Within ωB97X-D3(BJ), the Sn(OH)<sub>2</sub>Cl<sub>2</sub> + H<sub>2</sub>O → Sn(OH)<sub>3</sub>Cl + HCl protolysis transition state in the gas phase (singlet path) is found to have a magnitude of the imaginary wavenumber of 507 1/cm and a Σq_Hirshfeld (atoms of reactant 1) of -0.04 e.
Within ωB97M-V/SMD//B3LYP-D4, TS1 for In–P bond cleavage in In(OH)<sub>2</sub>(H<sub>2</sub>O)-PH<sub>2</sub> (InP cluster model) by aqueous OH⁻ (6 further explicit waters, etchant at 1 mol/L, hydrolysis; at this point: In-P breaks) is found to have a Wiberg index of the scissile In–P bond to the leaving group of 0.21, an intrinsic atomic orbital (IAO) charge on the In center of 1.48 e and a charge of the departing P atom in the intrinsic atomic orbital basis of -0.58 e.
Within RPBE//r2SCAN+rVV10, the reaction N-SiH(NMe2)2* + N → N-Si(NMe2)2* + NH (hydrogen abstraction by a radical; following N-H* + SiH(NMe2)3 → N-SiH(NMe2)2* + HNMe2; the grafted Si is bonded to one NH of the surface) on (0001) face of β-Si<sub>3</sub>N<sub>4</sub> bearing 6.0 NH<sub>2</sub> and 6.0 NH per 100 Å² (1.50 nm² cell) (remark: not checked against measurements) is found to have a reaction energy from separated reactants to separated products of 0.09 eV, a reaction energy ΔE at the best site sampled, with reactants and products at infinite separation of 0.09 eV, a relative energy of the adsorbed product state before desorption (separated reactants = 0) of 0.10 eV and a ΔE for desorption of the volatile product of -0.01 eV.
Au on Si's site next to interstitial Cr in diamond cubic Si [Fd-3m] (charge 0, spin 3/2, about C3v symmetry, nucleus: Si with 4 Si at 2.36 to 2.42 Å and 1 Cr at 2.75 Å, 2.75 Å from the atom with the most spin, mean of 3 alike) was studied in r2SCAN on HSE06 geometries (remark: may be spin-contaminated; sensitive to the k-mesh; the isotropic part lacks core polarization), where its A<sub>iso</sub>(²⁹Si) equals 2.75 MHz and its anisotropic ²⁹Si hyperfine constant b (A∥ = a + 2b) equals -2.22 MHz.
The band of the bend of CH bonded to two C and Pt (mixed with the C-C stretch of CH bonded to two C and Pt; the highest in wavenumber of 6 such; one mode per cell) at the reacting site after the step Pt(MeCp)Me3 → C9H15Pt* + H* (Pt(MeCp)Me3 dissociates at a C-H bond of the ring's methyl) on Ir(111), with a quarter layer of O in fcc hollows (2×2) (1.0 nm² cell) was studied in PBEsol (remark: such values missed their lab check in r2SCAN+rVV10; the product may have lower forms), where its harmonic frequency equals 1337 1/cm.
The etch step NF3(g) → F (on 2 Zr) + NF2 (near the surface, with no covalent bond to it) (NF3 breaking its N-F bond) on bare monoclinic ZrO2(001) (1.07 nm² cell) was studied in RPBE//r2SCAN+rVV10 (remark: not checked against measurements; the surface is metastable, as it has a lower form), where its binding energy of the reactant on the surface before reaction (negative if bound) equals 0.23 eV and its reaction energy relative to the separated reactants equals -0.14 eV.
A metal with a share of the trapped electrons at an O vacancy holding one H (charge -1; with two electrons trapped on metals) in amorphous phase of InGaZnO<sub>4</sub> (270 K/ps quench) was studied in HSE06 on r2SCAN geometries (remark: such values missed their lab check, which had only other elements; a learned potential made the glass; most sites may ionize in a larger cell; some sites aren't minima in HSE06; most sites include a lasting rearrangement of the glass; most sites are probably less stable than at charge +1), where its ¹¹⁵In NMR quadrupolar coupling magnitude abs(C_Q), averaged over the 7 sites with 5 In–O bonds each equals 283 MHz.
Within HSE06 on r2SCAN geometries, an O atom (bonded to 3 Ga; 3.22 Å from the defect) at interstitial H (charge -1; as a hydroxyl; nearest metals Ga at 2.4 Å, Ga at 2.5 Å, Ga at 2.6 Å, Ga at 2.6 Å and Ga at 2.9 Å) in Ga<sub>2</sub>O<sub>3</sub> with an amorphous structure (remark: such values missed their lab check; a learned potential made the glass; metals trap two of the electrons; includes a lasting rearrangement of the glass) is found to have an electric quadrupole coupling constant C_Q of the O-17 nucleus of 5.54 MHz.